GaN (space group P6_3mc) doped with 9.2×10²⁰ cm⁻³ of Ge replacing 2.08% of the N atoms, periodic array of neutral dopants, at the undoped r2SCAN lattice, no spin-orbit coupling
functional: r²SCAN
remark: not checked against measurements; the valence band edge is ill-defined
theoretical mean energy of the minority-spin Ge p level in the gap (above the valence band edge): 0.97 eV
theoretical bottom of the minority-spin Ge p level in the gap (above the valence band edge): 0.75 eV
theoretical top of the minority-spin Ge p level in the gap (above the valence band edge): 1.13 eV
filling of the minority-spin Ge p level in the gap: 67 %
share on Ge of the minority-spin Ge p level in the gap: 29 %

aqueous reaction in which HF breaks the Ge-Ge bond of the Ge model cluster GeH(OH)$_2$-GeH$_3$, 3 further explicit waters, etchant at 1 mol/L, associative path
functional: ωB97M-V/SMD//B3LYP-D4
remark: this method missed its lab check
E$_{el}$(product complex) − E$_{el}$(separated reactants): -46.0 kJ/mol